Formula & Case & Theory & Remark & Result \\
\hline
non-crystalline HfO₂ carrying 6.7 OH per nm² of surface & surface Hf atom (bonded to 7 O; 2.5 Å below the adsorbate-free surface's top heavy atom) beside intact adsorbed ZrCp(NMe2)3, surface concentration Γ = 0.84 nm⁻² & HSE06 ΔSCF on r2SCAN+rVV10 geometries & its lab check passed, but had no case like this; one small patch, and a learned potential made the glass; a bond of the surface opens; less sure for a transition metal in a compound & core-level Hf 4f7/2 binding-energy shift (relative to the substrate's own line) 0.67 eV \\
beta-Si₃N₄ (0001) (clean surface) & Hf atom (bonded to 4 Cl, and to 3 N of the surface) of intact adsorbed HfCl4, surface concentration Γ = 0.67 nm⁻² & PBEsol ΔSCF on r2SCAN+rVV10 geometries & not checked against measurements; the surface is metastable, as it has a lower form; partly dissociated, with a bond stretched by over 18%; less sure, as electrons probably drifted into a level that the hole pulls down; less sure for a transition metal in a compound & core-level Hf 4f7/2 binding-energy shift (relative to Hf bonded to 4 Cl in gaseous HfCl4) -1.75 eV \\
H/Si(100)-(2×1) (1 ML, one H per dimer atom) & Hf atom (in C9H24HfN3; bonded to 3 N, and to Si of the surface) of the adsorbed product of the step Si-H* + Hf(NEtMe)4 → Si-Hf(NEtMe)3* + HNEtMe, surface concentration Γ = 0.85 nm⁻² & r2SCAN ΔSCF on r2SCAN+rVV10 geometries & not checked against measurements; the product may have lower forms; less sure for a transition metal in a compound & core-level Hf 4f7/2 binding-energy shift (relative to Hf bonded to 4 N in gaseous Hf(NEtMe)4) -0.09 eV; initial-state part of the Hf 4f7/2 shift (relative to Hf bonded to 4 N in gaseous Hf(NEtMe)4) 1.24 eV; final-state (screening) part of the Hf 4f7/2 shift (relative to Hf bonded to 4 N in gaseous Hf(NEtMe)4) -1.33 eV \\
dried amorphous SiO₂ surface with strained, exposed Si and a free OH density of 1.4 nm⁻² & Hf atom (in F2Hf; bonded to 2 F, and to 3 O of the surface) of reacted HfF4 (split into F2Hf (on O) and 2 × F (on Si)), surface concentration Γ = 0.69 nm⁻² & r2SCAN ΔSCF on r2SCAN+rVV10 geometries & not checked against measurements; one small patch, and a learned potential made the glass; the surface is metastable, as it has a lower form; other products may be lower; less sure for a transition metal in a compound & core-level Hf 4f7/2 binding-energy shift (relative to Hf bonded to 4 F in gaseous HfF4) -2.06 eV; initial-state part of the Hf 4f7/2 shift (relative to Hf bonded to 4 F in gaseous HfF4) -0.68 eV; final-state (screening) part of the Hf 4f7/2 shift (relative to Hf bonded to 4 F in gaseous HfF4) -1.38 eV \\
clean (110) surface of molybdenum & Hf atom (bonded to 3 N and 5 C) of intact adsorbed HfCp(NMe2)3, surface concentration Γ = 0.89 nm⁻² & r2SCAN ΔSCF on r2SCAN+rVV10 geometries & not checked against measurements; less sure for a transition metal in a compound & core-level Hf 4f7/2 binding-energy shift (relative to Hf bonded to 3 N and 5 C in gaseous HfCp(NMe2)3, after adding the adsorbate-free surface's work function) -0.05 eV; initial-state part of the Hf 4f7/2 shift (relative to Hf bonded to 3 N and 5 C in gaseous HfCp(NMe2)3, after adding the adsorbate-free surface's work function) 2.50 eV; final-state (screening) part of the Hf 4f7/2 shift (relative to Hf bonded to 3 N and 5 C in gaseous HfCp(NMe2)3, after adding the adsorbate-free surface's work function) -2.55 eV \\
non-crystalline Al₂O₃ carrying 7.2 OH per nm² of surface & Hf atom (bonded to 4 Cl, and to 3 O of the surface) of intact adsorbed HfCl4, surface concentration Γ = 0.90 nm⁻² & HSE06 ΔSCF on r2SCAN+rVV10 geometries & not checked against measurements; one small patch, and a learned potential made the glass; the surface is metastable, as it has a lower form; a bond of the surface opens; less sure for a transition metal in a compound & core-level Hf 4f7/2 binding-energy shift (relative to Hf bonded to 4 Cl in gaseous HfCl4) -1.87 eV \\
bare wurtzite ZnO(101̄0) surface & Hf atom (in C9H24HfN3; bonded to 3 N, and to 2 O of the surface) of the adsorbed product of the step Hf(NEtMe)4 → Hf(NEtMe)3* + NEtMe*, surface concentration Γ = 0.75 nm⁻² & PBEsol ΔSCF on r2SCAN+rVV10 geometries & not checked against measurements; the product may have lower forms; less sure for a transition metal in a compound & core-level Hf 4f7/2 binding-energy shift (relative to Hf bonded to 4 N in gaseous Hf(NEtMe)4) 0.99 eV \\
adsorbate-free (111) surface of CoSi₂ with Si/Co/Si as its top three atomic layers & Hf atom (bonded to 3 N and 5 C) of intact adsorbed HfCp(NMe2)3, surface concentration Γ = 0.91 nm⁻² & PBEsol ΔSCF on r2SCAN+rVV10 geometries & not checked against measurements; less sure for a transition metal in a compound & core-level Hf 4f7/2 binding-energy shift (relative to Hf bonded to 3 N and 5 C in gaseous HfCp(NMe2)3, after adding the adsorbate-free surface's work function) 1.36 eV \\
non-crystalline InGaZnO₄ carrying 6.9 OH per nm² of surface & Hf atom (bonded to 3 N and 5 C, and to O of the surface) of intact adsorbed HfCp(NMe2)3, surface concentration Γ = 0.86 nm⁻² & r2SCAN ΔSCF on r2SCAN+rVV10 geometries & not checked against measurements; one small patch, and a learned potential made the glass; the surface is metastable, as it has a lower form; less sure for a transition metal in a compound & core-level Hf 4f7/2 binding-energy shift (relative to Hf bonded to 3 N and 5 C in gaseous HfCp(NMe2)3) 0.42 eV; initial-state part of the Hf 4f7/2 shift (relative to Hf bonded to 3 N and 5 C in gaseous HfCp(NMe2)3) 1.24 eV; final-state (screening) part of the Hf 4f7/2 shift (relative to Hf bonded to 3 N and 5 C in gaseous HfCp(NMe2)3) -0.82 eV \\
NH₂/H-terminated AlN(101̄0) (one NH₂ on each top-layer Al, one H on each top-layer N) & Hf atom (in C6H18HfN3; bonded to 3 N, and to 2 N of the surface) of the adsorbed product of the step N-H* + Hf(NMe2)4 → N-Hf(NMe2)3* + HNMe2, surface concentration Γ = 1.08 nm⁻² & HSE06 ΔSCF on r2SCAN+rVV10 geometries & not checked against measurements; the product may have lower forms; less sure for a transition metal in a compound & core-level Hf 4f7/2 binding-energy shift (relative to Hf bonded to 4 N in gaseous Hf(NMe2)4) -1.18 eV \\